First-principles data

Formula & Symmetry & Method & Result \\
\hline
Y2RuGeSi & C2/m & r2SCAN & plasma frequency 2.13 eV; rms Fermi velocity 2.74 ×10⁵ m/s; resistivity times mean free path 32.3 ×10⁻¹⁶ Ω m²; lowest plasma frequency 1.75 eV; highest plasma frequency 2.41 eV; resistivity times mean free path along best axis 25.2 ×10⁻¹⁶ Ω m² \\
TiTa5Nb4 & P4/mmm & r2SCAN & field gradient Vzz (Ti) -0.02 ×10²¹ V/m² \\